Computed values

HSE06 hybrid DFT gives Gd on Zr's site in HfZrO4 in P21 (an ordered alloy) a distance from the Gd atom to its nearest neighbour, O (charge +1) of 2.16 Å, a displacement of the Gd atom from the lattice site (charge +1) of 0.12 Å, a distance from the Gd atom to its nearest neighbour, O (charge -1) of 2.19 Å and a displacement of the Gd atom from the lattice site (charge -1) of 0.06 Å.